Crystal, Symmetry, System, Theory, Result, experiment
BAlN2, -, "(11-20)-oriented slab, about 9 Å thick (on the ordered crystal's own axes)", r²SCAN+rVV10, calculated direct band gap 3.091 eV, -
(010) SnSiO4 surface, "P21212, orthorhombic", 4.9 Å film, PBE0@PBE, IP 9.74 eV, -
(10-10) wurtzite MgO surface, -, 14.3 Å film, r²SCAN+rVV10, conduction band minimum below the vacuum level 2.25 eV, "MgO (rocksalt, Fm-3m): electron affinity = 0.85 eV (300 K)"
(11-20) AlGa3P2As2 surface, "R3m, rhombohedral", 3.9 Å film, PET-OMat-S (machine-learned potential), surface energy per unit area 0.53 J/m2, -
La2Sn, P63/mmc, "(10-10) surface, 19.7 Å film", optB88-vdW, electronic density of states near the Fermi level (within about 0.2 eV) 1.157 states/eV per atom, -
HfTa2C3, P-3m1, -, PET-OMat-S (machine-learned potential), average volume per atom 11.6 Å3/atom, -
MgSn2O3, "Cmme, orthorhombic", "two-dimensional crystal, 1 layer", LDA, IP 4.78 eV, -
Cd2SSe, R3m, "(11-20) surface, 8.4 Å film", HSE06@PBE, conduction band minimum below the vacuum level 4.08 eV, -